Computed values

An O atom (bonded to 2 In and 1 Ga; 2.64 Å from the defect) at an O vacancy holding one H (charge +1; as H on metal; the missing O was bonded to 1 In and 2 Ga; nearest metals Ga at 1.8 Å, Ga at 1.8 Å, In at 2.2 Å, Zn at 3.4 Å and In at 3.4 Å) in low-density non-crystalline InGaZnO4 (mass density 5.53 g/cm³) was studied in r2SCAN meta-GGA (remark: such values missed their lab check; a learned potential made the glass), where its nuclear quadrupole coupling constant C_Q of ¹⁷O equals 5.21 MHz and its quadrupole asymmetry parameter η equals 0.27.